{"formula": "AgGaSiSe4", "sg": "I-4", "case": "Ag on Ga's site", "xc": "r2SCAN+rVV10 with HSE06 band edges", "remark": "further charges may be stable", "number of unpaired electrons per defect of charge -1": 1, "number of unpaired electrons per defect of charge -2": 0.00}
{"formula": "Ca5Ga6O14", "sg": "Cmc21", "case": "Mn on Ga's site, site 8b at 0.14 0.15 0.74", "xc": "r2SCAN with HSE06 band edges", "number of unpaired electrons per defect of charge +2": 2, "number of unpaired electrons per defect of charge +1": 3, "number of unpaired electrons per defect of charge 0": 4, "number of unpaired electrons per defect of charge -1": 5}
{"formula": "Cd3BeTe4 (cadmium beryllium telluride)", "sg": "P-43m", "case": "cadmium self-interstitial", "xc": "r2SCAN+rVV10 with HSE06 band edges", "number of unpaired electrons per defect of charge +2": 0.00, "number of unpaired electrons per defect of charge +1": 1, "number of unpaired electrons per defect of charge 0": 0.00}
{"formula": "BBaF2GaO3", "sg": "P63/m", "case": "gallium-site magnesium", "xc": "r2SCAN with HSE06 band edges", "remark": "further charges may be stable", "number of unpaired electrons per defect of charge 0": 1, "number of unpaired electrons per defect of charge -1": 0.00}